Computed values

BEEF-vdW run on Hf2In2Ti3Zr [Fmmm, no. 69] finished: density of states within about 0.4 eV of the Fermi level = 1.188 states/eV per atom, energy of mixing from HfTi2In and HfZr2In in the P4/mmm structure = 15.64 meV/atom
r2SCAN run on VCo3 [R-3m] finished: density of states within about 0.4 eV of the Fermi level = 0.851 states/eV per atom
HISS run on gallium selenide (GaSe) [Fm-3m, no. 225] (remark: doubtful) finished: density of states within about 0.4 eV of the Fermi level = 0.331 states/eV per atom
r2SCAN run on WAl4 [P1], Co substituting for Al (site 5 of 7), 1 in 24 finished: density of states within about 0.4 eV of the Fermi level = 0.387 states/eV per atom